First-principles data

* Sr2Bi2O2S3 (space group C2/m), substitutional europium impurity at the bismuth site, at the chemical potential limit most favorable to the defect: r2SCAN with HSE06 band edges formation energy at the VBM for charge state 0 0.71 eV
* BaZnTe2O7 (space group Ama2), substitutional carbon impurity at the oxygen site, 4b lattice site, (x, y, z) = (0.25, 0.48, 0.97), growth limit where this defect forms most easily: r2SCAN with HSE06 band edges (remark: further charges may be stable) formation energy at the VBM for charge state +3 -0.39 eV, formation energy at the VBM for charge state +2 1.07 eV, formation energy at the VBM for charge state +1 3.62 eV
* CuNbO3 (space group C2/m), substitutional magnesium impurity at the copper site, most favourable growth environment for this defect, position 4i, (x, y, z) = (0.22, 0, 0.21): r2SCAN with HSE06 band edges (remark: further charges may be stable) formation energy at the VBM for charge state +1 0.13 eV
* ordered Sc0.25Ga0.75N (space group Cm), interstitial nitrogen, at the chemical potential limit most favorable to the defect: r2SCAN with HSE06 band edges formation energy at the VBM for charge state +2 1.31 eV
* cubic Sc2O3 (space group Ia-3), substitutional hafnium impurity at the scandium site, 24d site (0.29, 0, 0.25), growth conditions most favorable to the defect: r2SCAN with HSE06 band edges formation energy at the VBM for charge state +1 -4.51 eV
* Ca(OH)Cl (space group P63mc), substitutional manganese impurity at the calcium site, at the chemical potential limit most favorable to the defect: r2SCAN with HSE06 band edges formation energy at the VBM for charge state 0 0.34 eV
* Sm2Ti2O5S2 (space group I4/mmm), substitutional vanadium impurity at the titanium site, at the chemical potential limit most favorable to the defect: r2SCAN with HSE06 band edges formation energy at the VBM for charge state +1 -0.15 eV
* kyawthuite (BiSbO4) (space group C2/c), Bi on Sb's site, in the growth that favours it most: r2SCAN with HSE06 band edges (remark: further charges may be stable) formation energy at the VBM for charge state 0 1.21 eV
* LaAgOTe (space group P4/nmm), substitutional nitrogen impurity at the oxygen site, at the chemical potential limit most favorable to the defect: r2SCAN with HSE06 band edges formation energy at the VBM for charge state 0 2.07 eV, formation energy at the VBM for charge state -1 2.10 eV
* ordered Hf0.75Ti0.25O2 (space group P-1), antisite hafnium on the titanium sublattice, at the chemical potential limit most favorable to the defect: r2SCAN with HSE06 band edges (remark: further charges may be stable; Its formation energy is below zero at every Fermi level, so either the crystal takes up this defect in bulk, or a competing phase that would limit it isn't listed) formation energy at the VBM for charge state 0 -0.23 eV
* tetragonal zircon BiVO4 (space group I41/amd), interstitial O, in the growth that favours it most: r2SCAN with HSE06 band edges formation energy at the VBM for charge state -1 4.64 eV
* Nb2O2(Se2O5)(SeO3)2 (space group Pc), Ti on Nb's site, site 2a at 0.35 0.49 0.89, in the growth that favours it most: r2SCAN with HSE06 band edges formation energy at the VBM for charge state +2 0.30 eV, formation energy at the VBM for charge state -1 2.42 eV